[DFT (r2SCAN)] Sr4CrFeO6 [C2/m] (remark: not the ground state): mass density = 5.215 g/cc, average nearest-neighbor distance = 2.129 Å, lattice parameter a = 5.293 Å, lattice constant b = 12.67 Å, unit cell dimension c = 5.288 Å, conventional unit-cell parameter β = 95.33 deg
[optPBE-vdW] Ga2Al3N5(110) slab [I4/mmm], 8.2 Å film: E_surf = 1.28 J/m^2
[DFT (r2SCAN)] CuPbAsO4 [P-1], neutral copper-on-lead antisite defect, 28-atom cell: average nearest-neighbor outward relaxation at the defect site = 0.028 Å, maximum host-atom displacement = 0.640 Å
[DFT-LDA] In4PAsBiSb [Pm] (remark: doubtful: it includes the strain energy of another functional's geometry): formation enthalpy = -0.06 eV atom⁻¹